DFT results

When the (100) surface plane of tetragonal CaCu₂GeS₄ (I-42m, #121) (slab thickness = 11.6 Å) is calculated with r2SCAN+rVV10, the calculated direct band gap is 1.546 eV. When the (11-20) surface plane of trigonal MgZn₃SSe₃ (P3m1, #156) (slab thickness = 4.0 Å) is calculated with DFT (PBEsol), the calculated direct band gap is 2.920 eV.